## monoclinic Y3AsTe2 (#12)
r2SCAN+rVV10 results
E_form: -1.71 eV atom⁻¹

## triclinic Ba(NH3)2S2 (#2)
r2SCAN+rVV10 results
E_form: -0.72 eV atom⁻¹

## tetragonal BaLaCuCoO5 (#99)
r2SCAN+U results
E_form: -2.29 eV atom⁻¹

## monoclinic K2RhH2F8 (#14)
r2SCAN results
E_form: -2.23 eV atom⁻¹

## monoclinic Sr5FeTi4O15 (#12)
r2SCAN+U results
E_form: -3.20 eV atom⁻¹

## Cs2LiH3 (Cmcm)
r2SCAN results
E_form: -0.31 eV atom⁻¹

## orthorhombic TiNb12In3 (#47)
r2SCAN results
E_form: -0.06 eV atom⁻¹

## monoclinic RbTlSiS3 (#12)
r2SCAN+rVV10 results
E_form: -1.01 eV atom⁻¹

## trigonal Ti3CAsN (#164)
r2SCAN results
E_form: -1.29 eV atom⁻¹

## Mn7Sn(PO4)12 (P1)
r2SCAN+U results
E_form: -2.08 eV atom⁻¹

## trigonal LiCuCdF6 (#163)
r2SCAN results
E_form: -2.31 eV atom⁻¹

## orthorhombic Ca2Pd2Cu (#71)
r2SCAN results
E_form: -0.57 eV atom⁻¹

## Ca2CoNbO6 (P21/c)
r2SCAN+U results
E_form: -2.79 eV atom⁻¹

## tetragonal BaPt2In2 (#129)
r2SCAN results
E_form: -0.80 eV atom⁻¹

## monoclinic V3Se4 (#12)
r2SCAN results
E_form: -1.05 eV atom⁻¹

## monoclinic Sr2CdPuO6 (#14)
r2SCAN results
E_form: -2.70 eV atom⁻¹

## Mg2NiGa2 (C2/m)
r2SCAN results
E_form: -0.25 eV atom⁻¹

## tetragonal Co3RuIr12 (#123)
r2SCAN results
E_form: 0.01 eV atom⁻¹

## Sc3Cu4Zn2 (C2/m)
r2SCAN results
E_form: -0.27 eV atom⁻¹

## Ba3PaPu2O9 (C2/m)
r2SCAN+U results
E_form: -3.49 eV atom⁻¹

## monoclinic Rh2TeSCl2 (#8)
r2SCAN+rVV10 results
E_form: -0.72 eV atom⁻¹

## tetragonal Ru2Zn2P (#127)
r2SCAN results
E_form: -0.31 eV atom⁻¹

## monoclinic Pr3Si2O7Cl3 (#4)
r2SCAN results
E_form: -3.24 eV atom⁻¹

## half-Heusler LiAlGe
r2SCAN results
E_form: -0.36 eV atom⁻¹

## hexagonal Sr2CuAuSb2 (#187)
r2SCAN+rVV10 results
E_form: -0.90 eV atom⁻¹

## tetragonal HfCoAl5 (#123)
r2SCAN results
E_form: -0.44 eV atom⁻¹

## Sr4SbPBr2 (P2/m)
r2SCAN+rVV10 results
E_form: -1.75 eV atom⁻¹

## monoclinic BaZnSi (#12)
r2SCAN results
E_form: -0.36 eV atom⁻¹

## rhombohedral CsRb2Mn3Cl9 (#166)
r2SCAN+U+rVV10 results
E_form: -1.95 eV atom⁻¹

## Sc2CuGa8 (P4/mmm)
r2SCAN results
E_form: -0.38 eV atom⁻¹

## orthorhombic EuPtSn (#62)
r2SCAN results
E_form: -1.02 eV atom⁻¹

## triclinic CuNpF6 (#2)
r2SCAN+U results
E_form: -3.11 eV atom⁻¹